Compound  System  Theory  Remark  CTL (-1/-2) referenced to the valence band edge, -2% in-plane biaxial strain on (001) [eV]
monoclinic zirconium oxide  C–Cl defect pair (CO–ClO), most favourable atomic arrangement for each defect charge  HSE06  the supercell may bias an open shell's anisotropy; unreliable, as a carrier is only weakly bound; a charge isn't stable at this strain; not checked against measurements  5.802